First-principles data

Calculations on Sc5ZrAs6 (C2/m) with DFT-r2SCAN yield a compression modulus of 98 GPa.